First-principles data

PBE+SOC run on CdNa2Si (space group F-43m) finished: calculated energy band gap = 0.00 eV
DFT-PBEsol run on Ga3PAs2 (space group Pmm2), (100)-plane biaxial strain: +2% finished: longest P–X distance (X = first-shell neighbor) = 2.407 angstrom, strain along the (100) plane normal = -0.947 %
rSCAN run on BP (space group P6_3/mmc) finished: DOS near E_F (about ±0.2 eV) = 0.245 states/eV per atom, mean Fermi speed = 11.01 10⁵ m/s
DFT (LDA) run on BaNbAg2Sb4 (space group P4mm), on the lattice of BaZrAg2Sb4 finished: DOS near E_F (about ±0.2 eV) = 0.393 states/eV per atom
DFT-r2SCAN run on SiGe (space group P-6m2) finished: single-crystal elastic constant C33 = 203.9 GPa, single-crystal elastic constant C44 = 49.50 GPa, polycrystalline Poisson's ratio ν (Hill average) = 0.202, H_V (empirical estimate) = 9.474 GPa, v_L (polycrystal) = 6.548 km s⁻¹, transverse sound velocity v_t of the polycrystalline aggregate = 4.001 km s⁻¹
HSE03 run on W2MoSi6 (space group C222), +2.4% biaxial strain in the (100) plane finished: calculated E_g^dir = 0.872 eV
MACE-MPA-0 (machine-learned potential) run on Al4InAsSb4 (space group R3m) finished: average volume per atom = 29.6 Å³ per atom
DFT-PBE run on HfSiC2 (space group P63mc) finished: E_f = -0.06 eV per atom
DFT-PBEsol run on NiPtCoFe (space group Pmmm), (001)-plane biaxial strain: +2% finished: DOS near E_F (about ±0.2 eV) = 0.803 states/eV per atom, mean Fermi speed = 3.419 10⁵ m/s, spin polarization around the Fermi energy = -56.48 %, largest on-site spin moment = 2.939 μB
DFT-PBE run on ZrHf3O8 (space group C2/m), (001)-plane biaxial strain: -2% finished: calculated E_g^dir = 3.979 eV
DFT-PBEsol run on GaInPAs (space group P3m1), (11-20)-plane biaxial strain: -0.5% finished: average volume per atom = 23.9 Å³ per atom
DFT-PBEsol run on GaIrFe2 (space group Fm-3m) finished: mass density = 12.32 g/cm^3, average nearest-neighbor distance = 2.538 angstrom, lattice parameter a = 5.861 angstrom, average Ir-site bond length (8 nearest neighbors) = 2.538 angstrom
MS2 run on LuNi2B2C (space group I4/mmm) finished: average volume per atom = 10.3 Å³ per atom
DFT-PBEsol run on V2NbTaO10 (space group Pm) finished: E_f = -2.53 eV per atom
DFT-PBE run on NbRuN2 (space group I4_1/amd) finished: calculated energy band gap = 0.00 eV
DFT-PBE run on BiSbSe3, free-standing 2D crystal finished: electron affinity = 5.06 eV